Q: What does DFT (r2SCAN) give for hexagonal Ti48Si15I (space group P-6m2) (no spin)?
A: The ΔH_f is -0.4 eV per atom.

Task: estimate the DFT (r2SCAN) result for triclinic La16TbIr15O48 (space group P-1).
Answer: ΔH_f -2.3 eV per atom

Task: estimate the DFT (r2SCAN) result for Ti(SO4)(OH)2 (space group Pnma).
Answer: ΔH_f -1.8 eV per atom

Q: What does DFT (r2SCAN) give for orthorhombic SrNbCN (space group Pmmn)?
A: The ΔH_f is -0.9 eV per atom.

Task: estimate the DFT-PBEsol result for calcite-type scandium borate.
Answer: ΔH_f -3.1 eV per atom

Task: estimate the r2SCAN+rVV10 result for cubic Cs2InAlF6 (space group Fm-3m).
Answer: ΔH_f -3.2 eV per atom

Task: estimate the DFT (r2SCAN) result for orthorhombic ReCoOs2 (space group Pmmn).
Answer: ΔH_f 0.0 eV per atom

Q: What does DFT (r2SCAN) give for hexagonal ScInS2 (space group P63/mmc)?
A: The ΔH_f is -1.5 eV per atom.

Task: estimate the hybrid DFT (HSE06) result for orthorhombic Li2CuPO4 (space group Pmn21).
Answer: ΔH_f -2.1 eV per atom

Q: What does DFT (r2SCAN) give for tetragonal Fe5Pt4Au (space group P4/mmm)?
A: The ΔH_f is -0.3 eV per atom.

Q: What does r2SCAN+rVV10 give for tetragonal Cs2(N3)I (space group I4/mmm)?
A: The ΔH_f is -0.8 eV per atom.

Task: estimate the r2SCAN+rVV10 result for tetragonal LaCl2F (space group I4/m).
Answer: ΔH_f -3.4 eV per atom

Q: What does DFT (r2SCAN) give for cubic NiGa2 (space group Fm-3m)?
A: The ΔH_f is -0.3 eV per atom.

Q: What does DFT (r2SCAN) give for monoclinic CaB3N4H (space group P21/c)?
A: The ΔH_f is -1.2 eV per atom.

Task: estimate the r2SCAN+rVV10 result for tetragonal Ta3Te2 (space group I4/mmm).
Answer: ΔH_f -0.3 eV per atom

Q: What does hybrid DFT (HSE06) give for monoclinic MgGeV2O8 (space group C2/m)?
A: The ΔH_f is -2.3 eV per atom.

Task: estimate the r2SCAN+rVV10 result for orthorhombic CsDyZnSe3 (space group Cmcm).
Answer: ΔH_f -1.7 eV per atom

Q: What does DFT (r2SCAN) give for AlVO4 (space group I-43d)?
A: The ΔH_f is -2.8 eV per atom.

Task: estimate the DFT (r2SCAN) result for cubic Li9Zn7N8 (space group F-43m).
Answer: ΔH_f -0.4 eV per atom

Task: estimate the r2SCAN+U+rVV10 result for triclinic Cu2B2O5 (space group P-1).
Answer: ΔH_f -1.8 eV per atom

Q: What does DFT (r2SCAN) give for cubic Yb4Os7Ge6 (space group Im-3m)?
A: The ΔH_f is -0.3 eV per atom.

Task: estimate the DFT (r2SCAN) result for rhombohedral BiIrMo3O12 (space group R-3).
Answer: ΔH_f -1.8 eV per atom

Q: What does DFT (r2SCAN) give for rhombohedral TmLu3Al8 (space group R3m)?
A: The ΔH_f is -0.6 eV per atom.

Q: What does r2SCAN+rVV10 give for Li6MgTe4 (space group R-3m)?
A: The ΔH_f is -1.1 eV per atom.